[optPBE-vdW] InBi [P-6m2]: theoretical band gap = 0.00 eV
[HSE] K3NiO2 [P41212], neutral H interstitial, 24-atom cell: theoretical E_LUMO − E_HOMO = 2.586 eV, net spin magnetic moment per cell = 5 Bohr magnetons, max. atomic spin moment m_s = 1.403 Bohr magnetons
[GGA-PBEsol] HfPd8Al2 (001) [Immm, No. 71], thickness t = 6.1 Å: work function = 4.82 eV
[rev-vdW-DF2] IrGe4 [P3_121, No. 152], point defect Sc_Ir, sublattice concentration 1/6: average DOS within approximately ±0.4 eV of the Fermi level = 0.321 states/eV per atom
[HISS] melilite-type Ba2CuGe2O7 (100), thickness t = 8.5 Å: net magnetic moment μ = 0.08 Bohr magnetons per atom
[HSE] SnGe5Si8 [Imm2, No. 44], point defect As_Ge (site 3 of 5), sublattice concentration 1/10: theoretical E_LUMO − E_HOMO = 0.000 eV
[PET-OMat-S (machine-learned potential)] Co4Al3Si [R3, No. 146]: ΔE_mix vs. P213 CoSi and P213 CoAl = -23.05 meV/atom
[GGA-PBEsol] CoNi2Au3Sn6 [C2/m, No. 12]: enthalpy of formation = -0.25 eV atom⁻¹
[HSE] CdZn6O7 [C2, No. 5]: theoretical max. energy gap near E_F = 2.096 eV, theoretical E_LUMO − E_HOMO = 2.096 eV
[r²SCAN] MoSiC2 (11-20) [R3m, No. 160], thickness t = 4.6 Å: average distance from each atom to its closest neighbor = 1.873 Å, film thickness measured between the outermost atomic centers = 3.334 Å, smallest interatomic separation = 1.812 Å
[EAM (force field)] CoPdNi2 [P-6m2, No. 187]: VRH shear modulus G = 53.67 GPa, Young's modulus E in the Hill approximation = 144.1 GPa, elastic constant C11 = 241.0 GPa, elastic constant C12 = 135.7 GPa, elastic constant C13 = 94.19 GPa, elastic constant C33 = 244.9 GPa
[HSE] Sr2IrGe [Amm2, No. 38], point defect Va_Sr (q = 0) (next to 4 Ge and 3 Ir), 32 atoms/cell: average DOS within approximately ±0.4 eV of the Fermi level = 0.432 states/eV per atom